Calculated properties

Calculations on tetragonal Ni5SbTe2 in I4/mmm, No. 139 with r²SCAN+rVV10 yield a total magnetic moment per atom of 0.0 μB per atom.